At the r2SCAN with spin-orbit coupling level, Cu2Ga2Te3S in C2 shows an overall uniaxial spin fraction at the valence band maximum in r²SCAN of 74 %, a CBM spin splitting (r2SCAN) of 16 meV, a coefficient of the k-linear term in the conduction-band-edge spin splitting calculated with r2SCAN of 0.82 eV Å, a proportion of Rashba-type spin texture at the CB edge calculated with r²SCAN of 96 %, a r²SCAN single-axis weight of the spin polarisation at the bottom of the conduction band of 70 % and an overall uniaxial spin fraction at the conduction band minimum in r²SCAN of 70 %.
According to r2SCAN with spin-orbit coupling, monoclinic Cd2Ge2AsP3 in No. 5 has an overall uniaxial spin fraction at the valence band maximum in r²SCAN of 82 %, a CBM spin splitting (r2SCAN) of 0.000 meV, a coefficient of the k-linear term in the conduction-band-edge spin splitting calculated with r2SCAN of 0.17 eV Å, a proportion of Rashba-type spin texture at the CB edge calculated with r²SCAN of 91 %, a r²SCAN single-axis weight of the spin polarisation at the bottom of the conduction band of 66 % and an overall uniaxial spin fraction at the conduction band minimum in r²SCAN of 66 %.